{"compound": "Ca2Mg3CdNiS7", "space_group": "R-3m", "method": "HSE06", "calculated smallest direct band-gap energy E_g,dir [eV]": 2.85}
{"compound": "SiS", "space_group": "Cmcm", "method": "HSE06", "calculated smallest direct band-gap energy E_g,dir [eV]": 0.86}
{"compound": "Mg2Si3(BF4)4F12", "space_group": "P3, trigonal", "method": "HSE06", "calculated smallest direct band-gap energy E_g,dir [eV]": 10.14}
{"compound": "Cs2InBi", "space_group": "I41cd", "method": "HSE06", "calculated smallest direct band-gap energy E_g,dir [eV]": 0.90}
{"compound": "ScOBr (scandium oxybromide)", "space_group": "R-3m, rhombohedral", "method": "HSE06", "calculated smallest direct band-gap energy E_g,dir [eV]": 4.89}
{"compound": "NaBiO2", "space_group": "C2/c, monoclinic", "method": "HSE06", "calculated smallest direct band-gap energy E_g,dir [eV]": 1.97}
{"compound": "Rb2MgHfO4", "space_group": "Pnnm, orthorhombic", "method": "HSE06", "calculated smallest direct band-gap energy E_g,dir [eV]": 5.06, "calculated band gap with SOC [eV]": 5.04}
{"compound": "Zr2CO2", "space_group": "P-3m1, trigonal", "method": "r2SCAN+rVV10", "calculated smallest direct band-gap energy E_g,dir [eV]": 1.83}
{"compound": "Mg3(BO3)(CO3)(OH)", "space_group": "Cm", "method": "HSE06", "calculated smallest direct band-gap energy E_g,dir [eV]": 7.04, "density ρ [g cm⁻³]": 2.87, "E_compound − E_competing phases [meV per atom]": 59}
{"compound": "PdGaF7", "space_group": "P-1, triclinic", "method": "r2SCAN+rVV10", "calculated smallest direct band-gap energy E_g,dir [eV]": 1.42}
{"compound": "Ba2SiAs4", "space_group": "I-42d, tetragonal", "method": "HSE06", "calculated smallest direct band-gap energy E_g,dir [eV]": 1.28}
{"compound": "CaBe3O4", "space_group": "Ama2, orthorhombic", "method": "HSE06", "calculated smallest direct band-gap energy E_g,dir [eV]": 5.91, "density ρ [g cm⁻³]": 2.83, "E_compound − E_competing phases [meV per atom]": 55}
{"compound": "CsFeO2", "space_group": "I-42d, tetragonal", "method": "r²SCAN", "calculated smallest direct band-gap energy E_g,dir [eV]": 2.94}
{"compound": "PtN2O7", "space_group": "P-1", "method": "HSE06+D3", "calculated smallest direct band-gap energy E_g,dir [eV]": 3.41, "density ρ [g cm⁻³]": 4.31}
{"compound": "Rb10MnGa3Al6O20(OH)4", "space_group": "P1, triclinic", "method": "HSE06", "calculated smallest direct band-gap energy E_g,dir [eV]": 1.55, "calculated band gap with SOC [eV]": 1.52}
{"compound": "Al2TaO5", "space_group": "P1", "method": "r²SCAN", "calculated smallest direct band-gap energy E_g,dir [eV]": 1.09}
{"compound": "half-Heusler LuPtSb", "space_group": "F-43m", "method": "r2SCAN+rVV10", "calculated smallest direct band-gap energy E_g,dir [eV]": 0.23}
{"compound": "BaTiN2", "space_group": "P4/nmm, tetragonal", "method": "HSE06", "calculated smallest direct band-gap energy E_g,dir [eV]": 1.99}
{"compound": "Sr2Pt3O8", "space_group": "R-3m, rhombohedral", "method": "r2SCANh", "calculated smallest direct band-gap energy E_g,dir [eV]": 2.19, "density ρ [g cm⁻³]": 8.01, "E_compound − E_competing phases [meV per atom]": -26}
{"compound": "BiAlO4", "space_group": "I4_1md, tetragonal", "method": "HSE06", "calculated smallest direct band-gap energy E_g,dir [eV]": 1.36}
{"compound": "FeRhO3", "space_group": "P6_3/mmc, hexagonal", "method": "HSE06", "calculated smallest direct band-gap energy E_g,dir [eV]": 2.25, "density ρ [g cm⁻³]": 6.45, "E_compound − E_competing phases [meV per atom]": 24}
{"compound": "SnGeO4", "space_group": "Cmcm, orthorhombic", "method": "r2SCAN+rVV10", "calculated smallest direct band-gap energy E_g,dir [eV]": 1.98}
{"compound": "CsInO2", "space_group": "I-42d, tetragonal", "method": "r²SCAN", "calculated smallest direct band-gap energy E_g,dir [eV]": 2.48}
{"compound": "Co4MnO8", "space_group": "P2_1/c, monoclinic", "method": "HSE06", "calculated smallest direct band-gap energy E_g,dir [eV]": 2.38, "density ρ [g cm⁻³]": 6.29, "E_compound − E_competing phases [meV per atom]": 101}
{"compound": "CuZrO3", "space_group": "Pnma", "method": "HSE06", "calculated smallest direct band-gap energy E_g,dir [eV]": 3.46, "calculated band gap with SOC [eV]": 3.36}
{"compound": "LiGeBO3", "space_group": "Cc, monoclinic", "method": "HSE06", "calculated smallest direct band-gap energy E_g,dir [eV]": 3.69}
{"compound": "zinc-blende magnesium selenide", "space_group": "F-43m, cubic", "experimental value": "band gap 4.05 eV (zinc blende, 300 K)", "method": "HSE06", "calculated smallest direct band-gap energy E_g,dir [eV]": 3.62, "calculated band gap with SOC [eV]": 3.49}
{"compound": "SiB2O5", "space_group": "Ama2, orthorhombic", "method": "r²SCAN", "calculated smallest direct band-gap energy E_g,dir [eV]": 6.43}
{"compound": "BaNiInO4", "space_group": "R-3, rhombohedral", "method": "r2SCAN+U", "calculated smallest direct band-gap energy E_g,dir [eV]": 0.63}
{"compound": "NaZnAl2N3", "space_group": "Pnc2, orthorhombic", "method": "r²SCAN", "calculated smallest direct band-gap energy E_g,dir [eV]": 2.72}
{"compound": "SrVO3F", "space_group": "Pnma, orthorhombic", "method": "r²SCAN", "calculated smallest direct band-gap energy E_g,dir [eV]": 2.59}
{"compound": "BiPaO4", "space_group": "R-3m", "method": "HSE06", "calculated smallest direct band-gap energy E_g,dir [eV]": 4.44, "density ρ [g cm⁻³]": 10.25, "E_compound − E_competing phases [meV per atom]": -37}